Calculated properties

Task: estimate the r²SCAN+rVV10 result for Hf0.5Zr0.5O2 in the tetragonal P42/nmc structure with Ba replacing 6.25% of the cations, charge-balanced by vacancies on 3.12% of the O sites (coherent with the (001) plane of the polar phase at -2% biaxial strain, in its own most stable orientation, one SQS supercell (Hf15Zr15Ba2O62)) (remark: not checked against measurements; the tetragonal cell is distorted, and is tetragonal only on average).
Answer: shortest lattice parameter of the pseudocubic cell 4.934 Å, intermediate pseudocubic lattice parameter 5.191 Å and length of the longest pseudocubic cell edge 5.251 Å

Task: estimate the r²SCAN+rVV10//rev-vdW-DF2 result for CHCCHO adsorbed on the Cu(111) surface (remark: the same calculation in rev-vdW-DF2 missed its lab check).
Answer: adsorption energy, with more negative values meaning stronger binding -2.31 eV and reaction energy to form it from the gases CH4, H2O and H2 5.34 eV

Q: What does r²SCAN+rVV10 give for an O vacancy near the interface of a HfO2 and SiO2 bilayer on Si(001), HfO2 outermost (0.3 Å into the Si from interface 1, the upper (001) face of Si against SiO2, total charge 0, reaction: Si-Si + HF → Si-F + H-Si) (remark: one path at one site in one model; not checked against measurements)?
A: The ETS − EIS is 1.18 eV, the Ea,rev is 1.65 eV and the reaction energy (negative = exothermic) is -0.47 eV.

Q: What does harmonic transition-state theory on optB88-vdW//rev-vdW-DF2 give for the reaction Rh(CH2CHCH2)3* + O* → Rh(CH2CHCH2)2* + CH2CHCH2O* on Rh(111) precovered with 5.7 CO per nm² (supercell area of 1.57 nm²) (remark: the same calculation in rev-vdW-DF2 missed its lab check on clean surfaces' barriers; the barrier may be too low, as DFT didn't follow the whole path; DFT didn't follow the whole path)?
A: The log10 of the forward rate constant in site⁻¹ s⁻¹ at 200 °C and unit coverages is -2.5, the log10 of the forward rate constant in site⁻¹ s⁻¹ at 300 °C and unit coverages is 0.3, the log10 of the forward rate constant in site⁻¹ s⁻¹ at 400 °C and unit coverages is 2.2 and the common logarithm of the rate constant of the back reaction in s⁻¹ per site, at 300 °C and unit coverages is -11.8.

Task: estimate the PBEsol result for the loosely packed step along the [11-2] direction on the (111) facet of CoSi2 (cobalt silicide) (CaF2 structure, single-trilayer step on unreconstructed (375) vicinal, complete Si/Co/Si terraces of width 9.4 Å, minimum-energy PBEsol edge termination at the center of the chemical potential window, 5-coordinate Si as its least coordinated site, 1 additional Si per edge repeat compared with bulk plus terraces).
Answer: decrease in step formation energy per step period upon structural relaxation 148 meV, number of extra broken bonds per step period relative to the terraces (2.76 Å cutoff) 4, period along the step edge 6.51 Å and height difference between adjacent terraces 3.07 Å

Q: What does r²SCAN+rVV10//rev-vdW-DF2 give for the reaction 2 RuCp2(g) + 3 SiH4(g) → Ru2Si3(s) + 10 C2H2(g) + 6 H2(g) (remark: this method missed its lab check, putting depositions too far uphill)?
A: The ΔE_rxn (electronic) is 18.69 eV, the ΔrG at 200 °C, pi = 1 bar for every gas is 9.52 eV, the ΔrG at 300 °C, pi = 1 bar for every gas is 7.82 eV and the ΔrG at 400 °C, pi = 1 bar for every gas is 6.09 eV.

Task: estimate the scalar-relativistic Hartree-Fock result for an isolated pair of neutral Ir and Hg atoms (lowest electronic state found, relative to the separate atoms) (remark: not checked against measurements).
Answer: interaction energy at a separation of 0.45 Å 8075.9 eV, interaction energy at a separation of 0.5 Å 5594.9 eV, interaction energy at a separation of 0.6 Å 2893.9 eV, interaction energy at a separation of 0.7 Å 1615.6 eV, interaction energy at a separation of 0.8 Å 941.6 eV and interaction energy at a separation of 0.9 Å 567.0 eV

Q: What does harmonic transition-state theory on optB88-vdW//rev-vdW-DF2 give for the reaction Ru(CH2CHCH2)2* + O* → Ru(CH2CHCH2)* + CH2CHCH2O* on Ru(0001) (remark: the same calculation in rev-vdW-DF2 missed its lab check on barriers; the path may rise further; a lower path, on which other bonds change too, may exist; the barrier may be far too high, as the path may not begin at the reactant's lowest pose; only an estimate, as no saddle converged)?
A: The log10 of the forward rate constant in site⁻¹ s⁻¹ at 200 °C and unit coverages is -4.7, the log10 of the forward rate constant in site⁻¹ s⁻¹ at 300 °C and unit coverages is -1.4, the log10 of the forward rate constant in site⁻¹ s⁻¹ at 400 °C and unit coverages is 0.9 and the common logarithm of the rate constant of the back reaction in s⁻¹ per site, at 300 °C and unit coverages is 5.2.